## S4SbScSn (I-4m2)
GGA-PBE results
remark: doubtful: it includes the strain energy of another functional's geometry
formation energy: -0.81 eV per atom

## Cd2F6Zn (P-3m1)
WC results
formation energy: -2.13 eV per atom

## ScNbO4 (scandium niobate) (P-4m2)
GGA-PBEsol results
remark: doubtful: it includes the strain energy of another functional's geometry
formation energy: -3.15 eV per atom

## ScGa2AlN4 (Cm)
DFT-LDA results
remark: doubtful: it includes the strain energy of another functional's geometry
formation energy: -1.28 eV per atom

## HgPbSe2 (R-3m)
PET-MAD-S 1.6 (machine-learned potential) results
formation energy: -0.39 eV per atom

## Br6Cs2MgPb (P4/mmm)
PET-OMat-S (machine-learned potential) results
formation energy: -1.57 eV per atom

## Eu2ZnAl3 (R-3m)
MACE-MPA-0 (machine-learned potential) results
formation energy: -0.38 eV per atom

## ordered Ge0.875Sn0.125 (P3m1)
PET-MAD-S 1.6 (machine-learned potential) results
formation energy: 0.04 eV per atom

## Al2GaInS6 (R3)
GGA-PBE results
formation energy: -0.77 eV per atom

## Ba2NbO6Ti (P4/mmm)
GGA-PBEsol results
formation energy: -3.09 eV per atom

## BeSnO2 (I-42d)
GGA-PBEsol results
formation energy: -1.71 eV per atom

## Zr2MoN3 (Immm)
r2SCAN meta-GGA results
remark: doubtful: it includes the strain energy of another functional's geometry
formation energy: -1.38 eV per atom

## Ba2O6PbTi (Amm2)
GGA-PBEsol results
formation energy: -2.47 eV per atom

## HgTe (mercuric telluride) (P3221)
r2SCAN meta-GGA results
remark: doubtful: it includes the strain energy of another functional's geometry
formation energy: -0.14 eV per atom
experiment: HgTe (F-43m): formation enthalpy = -7.6 kcal/mol (298 K)

## GeS2Sb2Te2 (I-4m2)
GGA-PBEsol results
formation energy: -0.02 eV per atom

## Al2Ni7Sn2 (P-6m2)
GGA-PBEsol results
formation energy: -0.31 eV per atom

## GaAlP2 (Cm), Cm order with 56% unlike pairs
LAK results
remark: doubtful: it includes the strain energy of another functional's geometry
formation energy: -0.66 eV per atom

## Ba2HfO6Zr (P4/mmm)
r2SCAN meta-GGA results
formation energy: -3.63 eV per atom

## AsCd2MgP (P3m1)
PET-MAD-S 1.6 (machine-learned potential) results
formation energy: -0.32 eV per atom

## HgMgTe3Zn (Imm2)
GGA-PBEsol results
formation energy: -0.45 eV per atom

## ordered Hf0.5Ti0.5N (P4/mmm)
GGA-PBEsol results
formation energy: -1.93 eV per atom

## ordered Sn0.25Ge0.75 (R3m)
GGA-PBEsol results
formation energy: 0.04 eV per atom

## LuNbO4 (P-4m2)
SevenNet-0 (machine-learned potential) results
formation energy: -2.97 eV per atom

## V2O2Se (I4/mmm)
GGA-PBEsol results
formation energy: -1.52 eV per atom

## Nb2CrSi6 (C222)
PET-OMat-S (machine-learned potential) results
formation energy: -0.42 eV per atom

## O4Sn3Zn (C2/m)
rev-vdW-DF2 results
formation energy: -1.27 eV per atom

## BaO6PbSn2 (P4/mmm)
DFT-LDA results
remark: doubtful: it includes the strain energy of another functional's geometry
formation energy: -2.12 eV per atom

## AlNaSSe (R3m)
PET-MAD-S 1.6 (machine-learned potential) results
formation energy: -1.14 eV per atom

## Bi2Na3 (C2/c)
vdW-DF-cx results
remark: doubtful: it includes the strain energy of another functional's geometry
formation energy: -0.31 eV per atom

## Ti4V2CN (P-3m1)
r²SCAN+rVV10 results
remark: doubtful: it includes the strain energy of another functional's geometry
formation energy: -0.68 eV per atom

## La3Sn7 (Cmmm)
PBE+D3(BJ) results
remark: doubtful: it includes the strain energy of another functional's geometry
formation energy: -0.74 eV per atom

## CuRh (Pm-3m)
r2SCAN meta-GGA results
remark: doubtful: it includes the strain energy of another functional's geometry
formation energy: 0.13 eV per atom